Compound, Space group, System, Method, "min. phonon freq. (20% tensile strain, small-supercell q-points, excl. Γ acoustic modes, imaginary if < 0) [THz]"
BAs, "F-43m, no. 216", "under uniaxial tension along [210], all other stress components relaxed", DFT-r2SCAN, 3.98